With PBEsol, we obtain for K5PS [P4/mmm] (remark: doubtful: two programs disagree under PBEsol) a static k value of 15.2.
With r2SCAN, we obtain for LiCd2AlO4 [I-42m] (on the lattice of LiZn2AlO4) a static k value of 6.8.